First-principles data

Calculations on the reaction O-H* + MoO2Cl2 → O-MoO2Cl* + HCl at a full inhibitor layer of 1,2,4-triazole (bound by triazole + OH* → C2H2N3* + H2O; 3.4 per nm²) on amorphous SiO2 with 4.1 OH per nm² (1.45 nm² cell) with r2SCAN+rVV10 (remark: one patch of a glass that a learned potential made; the slab has a lower form) yield a d(H–Cl) of the reacting pair at the TS of 1.42 angstrom, a d(Mo–O) of the reacting pair at the TS of 2.19 angstrom, a d(O–H) of the reacting pair at the TS of 1.44 angstrom and a d(Mo–Cl) of the reacting pair at the TS of 2.67 angstrom.